Q: What does r2SCAN+rVV10 give for the reaction Si2H6(g) → SiH3* + SiH3* (dissociative adsorption; the two halves go to facing atoms of two dimer rows) at whichever two nearby dimer atoms give the lowest path (bare Si and bare Si) on clean Si(001)-2x1 with its in-plane lattice constant changed by −1.5% (2.29 nm² cell)?
A: The Si-Si distance at the transition state (a bond that the reaction forms, shorter of two) is 2.80 Å, the Si-Si distance at the transition state (a bond that the reaction forms, longer of two) is 3.25 Å, the d(Si–Si) at the TS (bond cleaved) is 2.45 Å and the lower bound on ν_imag at the transition state is 87 cm^-1.